compound; space group; system; functional; energy of formation [eV per atom]; experiment
Sc7Ga(AsO4)8; Cmm2; no spin; r²SCAN; -2.34; -
BaAgTeF; P4/mmm; -; r2SCAN+rVV10; -2.17; -
BeAl2O4; Pnma; -; r²SCAN; -3.24; formation enthalpy -2301.2 kJ/mol (orthorhombic, 298 K)
Sc3Mg6ReAg8Sn9; Imm2; -; r²SCAN; -0.18; -
intermetallic V2W2IrPt3; I-4m2; -; r²SCAN; -0.43; -
lithium barium aluminum nitride LiBaAl3N4; P-1; -; r2SCAN+rVV10; -1.36; -
Ca2Cd15Al2Si6O32; P-1; -; r²SCAN; -2.13; -
ZrRu6AlC2; Fm-3m; -; HSE; -0.36; -
GdAgHg7Cd3Te4Se8; P1; -; r2SCAN+rVV10; -0.44; -
Pd5B; P21/c; -; r²SCAN; -0.23; -
BaTiW29Al4Ge2B32; Cmmm; -; r²SCAN; -0.39; -
Mo4SbTe7; C2/m; -; r2SCAN+rVV10; -0.21; -